When a (110)-oriented V$_8$Ir surface (space group I4/mmm) (slab thickness = 6.3 Å) is calculated with PBEsol, the work function is 4.86 eV.
We ran optPBE-vdW on the (100) surface of Zn2SnSiAs4 (space group I-42m) (14.2 Å film) (remark: doubtful: it includes the strain energy of another functional's geometry) and found that its surface energy σ is 0.77 J m-2.
When V$_2$MoFe (space group Fm$\bar{3}$m) is calculated with PET-OMat-S (machine-learned potential) (remark: without LO-TO splitting), the top zone-centre optical mode is 260 cm-1.
We ran MS-PBEl on a (001)-oriented alpha-Mg$_2$C$_3$ surface (slab thickness = 3.7 Å) and found that its valence band maximum below the vacuum level is 3.74 eV.
When the (100) surface of Sc5CN4 (space group I4/m) (10.7 Å film) is calculated with MACE-MPA-0 (machine-learned potential), the surface energy σ is 1.84 J m-2.
We ran HISS on Zr8Zn7Cu (space group Fd-3m) (far pair) (remark: doubtful: it includes the strain energy of another functional's geometry) and found that its energy of the pair relative to the two isolated defects is 0.092 eV.
When the point defect Lu$_\text{Y}$ (site 2 of 4) in Y$_4$CuSn$_8$ (space group Pmm2) (on 1 of 8 sublattice sites) is calculated with r2SCAN (remark: doubtful), the DOS near E$_F$ (about ±0.4 eV) is 0.342 states/eV per atom.
When a (001)-oriented ScHfAg surface (space group Pnma) (slab thickness = 12.0 Å) is calculated with r2SCAN, the mean NN distance is 2.945 Å, the slab thickness between the outermost nuclei is 10.01 Å and the separation of the closest pair of atoms is 2.915 Å.
We ran r2SCAN+rVV10 on the (11-20) surface of BaNiSn2 (space group R-3m) (6.5 Å film) and found that its DOS near E$_F$ (about ±0.2 eV) is 0.647 states/eV per atom.
We ran r2SCAN+D3(BJ)-ATM on the point defect v$_\text{Zn}$[0] in Y$_8$IrZn$_2$ (space group P$\bar{1}$) (relative to the pure elements, supercell of 33 atoms) (remark: doubtful: it includes the strain energy of another functional's geometry) and found that its defect formation enthalpy ΔH$_f$ is 1.55 eV.
We ran PBEsol on the point defect Ag$_\text{Pd}$[0] (13-fold site) in Pd$_6$Ag$_2$Ge (space group P$\bar{6}$2m) (27-atom supercell) and found that its DOS near E$_F$ (about ±0.4 eV) is 0.493 states/eV per atom.
We ran PBEsol on ZnAlPS (space group R3m) (remark: without LO-TO splitting) and found that its top zone-centre optical mode is 453 cm-1.